[B3LYP-D4/C-PCM] fifth intermediate in the aqueous cleavage of the Si-N bond of Si(NH2)F2-N(SiH3)2 (a cluster model of silicon nitride) by H2PO4⁻, 3 further explicit waters, etchant at 1 mol/L, associative path; at this point: adduct: r(Si–N_leaving) = 1.981 Å
[r2SCAN+rVV10] amorphous InGaZnO4 with 6.9 OH per nm², band of the Ga-O stretch of OH bonded to Ga and Ti (one mode per cell) at the reacting site after the step O-H* + TiCl4 → O-TiCl3* + HCl, 1.2 nm² cell (remark: one small patch, and a learned potential made the glass; the product may have lower forms): mean internuclear distance r of the bonds taking part in the stretch = 1.945 Å, longitudinal interatomic force constant (Cartesian IFC) of the bond = 7.4 eV/Å², relative contribution of the named vibration to the band = 70 %
[DD-PBE0 on r2SCAN geometries] an extra Co atom in amorphous Y2Si2O7, charge +2, Fermi level at mid-gap, mean over cells' lowest sites (remark: not checked against measurements; a learned potential made the glass): incorporation energy relative to an isolated Co atom = -3.64 eV
[DFT-r2SCAN] non-crystalline In–Ga–Zn oxide with [In]:[Ga]:[Zn] = 1:3:2, H atom (neighbours Ga at 1.53 Å (which has 3 O); nearest O at 2.35 and 2.58 Å) at an O vacancy holding one H (charge -1; as H on metal; the missing O was bonded to 2 Ga and 1 Zn; nearest metals Ga at 1.6 Å, Zn at 1.7 Å, Ga at 1.9 Å, Ga at 2.9 Å and Zn at 3.4 Å) (remark: such values missed their lab check, which had only other elements; a learned potential made the glass; it may ionize in a larger cell; metals trap two of the electrons, and in HSE06 such forms are almost never as stable as charge +1): ²H quadrupole coupling constant C_Q = 0.080 MHz, EFG tensor asymmetry = 0.08
[r2SCAN+rVV10] lone Ta adatom on an octahedrally coordinated (1T) ZrS2 monolayer (remark: may depend on the cell and k-mesh): shortest adatom–S bond length at the saddle point of the hop with the lowest activation energy = 2.28 Å, height above the topmost atom of the clean surface at the saddle point of the lowest-barrier hop = 0.32 Å, q_Bader(TS), lowest-barrier hop = 1.16 e, adatom local spin magnetic moment, magnitude, by Hirshfeld analysis at the saddle of the minimum-barrier hop = 0.05 μ_B
[DFT-PBEsol] dimerized Si(100) slab (2×1 reconstruction, one terminal H per dimer atom), band of the skeletal bend at C bonded to three C and N (mixed with the rock of CH3 bonded to C; skeletal bend at Mo bonded to three N and Si; the higher in wavenumber of 2 such; one mode per cell) at the reacting site after the step Si-H* + Mo(NtBu)2(NMe2)2 → Si-Mo(NtBu)2(NMe2)* + HNMe2, cell area 1.2 nm² (remark: not checked against measurements; the product may have lower forms): IR intensity per cell with the field normal to the surface = 0.0 km/mol
[DFT-PBEsol] rutile-type TiO2 with 1 In and 1 Ta substituted on the Ti sublattice per 16-formula-unit cell, lowest-energy arrangement identified, zero stress, space group Cm (No. 8) (remark: not checked against measurements; the rutile cell can't hold a distortion that may lower it): softest optical mode frequency at Γ (48 atoms per cell, LO-TO splitting not included) = 41 cm^-1, highest long-wavelength optical phonon frequency (48-atom cell, no longitudinal-transverse splitting) = 822 cm^-1
[PBE0-D3(BJ)//ωB97X-D3(BJ)] gas-phase ligand-exchange reaction Ti(CH3CH(CH3)O)4 + BH3 → TiH(CH3CH(CH3)O)3 + BH2OCH(CH3)2 (remark: not checked against measurements): reaction enthalpy ΔH_r (298 K) = -8.0 kJ mol⁻¹